Computed values

[MS2] Mg2Hg2PbGe3As8 [C2, monoclinic] (remark: doubtful: it includes the strain energy of another functional's geometry): formation energy = -0.10 eV atom⁻¹